gas-phase abstraction Sc(Me-amd)3 + OH → Sc(CH3NC(CH2)NCH3)(Me-amd)2 + H2O, Me-amd: N,N'-dimethylacetamidinate | transition-state theory with Eckart tunneling on PBE0-D3(BJ)//ωB97X-D3(BJ) (remark: not checked against measurements; overstated, as the saddle lies below the reactants) | base-10 logarithm of the limiting high-pressure rate constant k∞ in cm³ molecule⁻¹ s⁻¹ at 100 °C: -10.6 | base-10 logarithm of the limiting high-pressure rate constant k∞ in cm³ molecule⁻¹ s⁻¹ at 200 °C: -11.3 | base-10 logarithm of the limiting high-pressure rate constant k∞ in cm³ molecule⁻¹ s⁻¹ at 300 °C: -11.7 | base-10 logarithm of the limiting high-pressure rate constant k∞ in cm³ molecule⁻¹ s⁻¹ at 400 °C: -12.0
subsurface interstitial F under the Si/Ti-terminated C54-TiSi₂(131) surface, axes a < b < c, the most weakly bound atom of an adsorbed layer of 5.4 F atoms/nm² (4 per cell), with the others left on the surface, most stable site up to 2.15 Å deep | rev-vdW-DF2 (remark: this method missed its lab check on pure metals) | energy referenced to fluorine adsorbed on the surface: 2.29 eV
amorphous oxide with a metal composition of In:Ga:Zn = 4:1:1, Zn atom (neighbours O at 1.89, 1.99 and 2.05 Å; H at 1.64 Å; nearest metal In at 3.00 Å; 1.64 Å from the defect) at an O vacancy holding two H (charge 0; as two H on metals; the missing O was bonded to 3 In and 1 Zn; nearest metals In at 2.2 Å, Zn at 2.2 Å, In at 2.3 Å, In at 2.5 Å and Ga at 3.2 Å) | HSE06 on r2SCAN geometries (remark: such values missed their lab check; a learned potential made the glass) | QCC C_Q for Zn-67: 20.7 MHz | electric field gradient asymmetry parameter: 0.74
polar orthorhombic (Pca21) ZrO₂ with In on 6.25% of the cation sites and compensating vacancies on 1.56% of the O sites, Zr₃₀In₂O₆₃ SQS (one configuration), (001) film strained biaxially by -2%, collective polarization reversal with role reversal of polar and spacer layers | HSE06 on r2SCAN+rVV10 geometries | computed band gap (at the transition state): 5.2 eV
tin-doped HfO₂ in the polar Pca2_1 phase, Sn on 6.25% of cation sites, on a (001) polar-phase template at -2% epitaxial strain, in its own energetically favored orientation, one Hf₃₀Sn₂O₆₄ quasirandom configuration | PBEsol (remark: not checked against measurements) | energy above the polar Pca2_1 film: -21.7 meV per formula unit
hexagonal GaN, Au_Ga defect, charge -1, spin 1/2, about C3v symmetry, nucleus: Ga with 4 N at 1.92 to 1.96 Å, 3.21 Å from the atom with the most spin, mean of 3 alike | r2SCAN on HSE06 geometries (remark: the isotropic part lacks core polarization; in a test radical the isotropic part was over 25% off the all-electron value) | gallium-69 contact hyperfine constant: -49.3 MHz | ⁶⁹Ga anisotropic hyperfine parameter b (A∥ = a + 2b): 1.12 MHz
substitutional W on the Al site at the Σ7(321)[-111] symmetric tilt grain boundary in CsCl-type NiAl, solute coverage 1.09 atoms/nm² | PBEsol (remark: not checked against measurements) | E_seg at the most stable site vs. the same site type in bulk NiAl (negative if bound): -0.39 eV
ordered Hf₀.₅Zr₀.₅O₂ (space group Pc), Mg_Hf–N_O, polar orthorhombic phase, Hf and Zr in alternate (001) planes, charge +2, spin 1/2, on the O site with 2 Hf and 1 Zr at a mean 2.11 Å, about C1 symmetry, nucleus: Mg with 6 O at 1.93 to 2.33 Å and 1 N at 2.30 Å, part of the defect, 2.3 Å from the atom with the most spin | PBEsol on HSE06 geometries | magnesium-25 quadrupole coupling constant eQV_zz/h: 11.8 MHz | net unpaired spin inside the atomic Voronoi polyhedron: 0.006 electrons
Ir(Me-amd)(CO)2 adsorbed on Ir(111) precovered with 1.9 Me-amd per nm², 1.61 nm² cell, Me-amd: N,N'-dimethylacetamidinate | rev-vdW-DF2 (remark: this method missed its lab check on clean surfaces) | Ead (negative = bound): -3.11 eV | ΔE_ads relative to the clean surface (positive = weaker adsorption): 0.27 eV
amorphous In-Ga-Zn oxide (In:Ga:Zn = 1:2:1), O atom (bonded to 2 Ga and 1 Zn at 1.82 to 1.93 Å) (the lower in coupling of 2 such), defect-free, quenched sample 7 | r2SCAN (remark: such values missed their lab check; a learned potential made the glass) | ¹⁷O QCC (C_Q): 4.79 MHz | electric field gradient asymmetry parameter: 0.77
wurtzite AlN (space group P63mc), Zr on Al's site next to interstitial H, charge -1, Cs symmetry, local vibrational mode: the highest of 3, mainly a stretch of Zr-H | RPBE at r2SCAN's lattice | ν_harm: 1828 cm⁻¹
zircon (O₄SiZr), Al_Si defect, total magnetic moment 1 μB for q = 0 and 0 μB for q = -1 | HISS (remark: the same atoms are lower as another defect; such values missed their lab check) | accepting-mode phonon energy ħΩ for charge state 0, along the 0/-1 configuration coordinate: 38 meV | Franck–Condon relaxation energy in charge state -1 after a vertical transition from charge state 0: 1.57 eV | Huang–Rhys factor S for relaxation in charge state -1 from the geometry of charge state 0: 33 | accepting-mode phonon energy ħΩ for charge state -1, along the 0/-1 configuration coordinate: 43 meV | 0 K emission peak width (FWHM) for capture of a CBM electron by the 0 charge state: 0.65 eV
clean m-ZrO₂(-111) surface with an adsorbed Co_4 cluster, minimum-energy configuration found, non-reacted with the surface | r2SCAN+rVV10 (remark: this method missed its lab check) | average binding energy per atom of the supported cluster, free-atom reference (positive = bound): 3.07 eV | E_2 + E_2 − EN (adsorbed clusters, N the total number of atoms): 1.35 eV
amorphous In-Ga-Zn oxide (In:Ga:Zn = 2:1:2), In atom (bonded to 4 O; to 5 O without the defect; 2.61 Å from the defect) at interstitial H (charge +1; as a hydroxyl; nearest metals In at 2.6 Å, In at 2.7 Å, Ga at 2.7 Å, In at 2.8 Å and In at 3.0 Å) | HSE06 on r2SCAN geometries (remark: such values missed their lab check, which had only other elements; a learned potential made the glass; the sign means little, as η is near 1) | ¹¹⁵In NMR quadrupolar coupling parameter C_Q: -190 MHz
P-for-Ti substitution in amorphous Ti₄₇N₃₃O₂₀, site-averaged | RPBE on r2SCAN geometries (remark: not checked against measurements; a learned potential made the glass; sites were chosen for an easy hop of the host's atom) | energy barrier for hopping into an adjacent Ti vacancy: 0.86 eV
α-quartz O₂Si, Ga_Si–S_O, charge +2, spin 1/2, about C1 symmetry, nucleus: O with 2 Si at 1.60 to 1.64 Å, 2.99 Å from the atom with the most spin | r2SCAN on HSE06 geometries | electric quadrupole interaction constant eQV_zz/h of O-17: -5.45 MHz | net unpaired spin inside the atomic Voronoi polyhedron: 0.015 electrons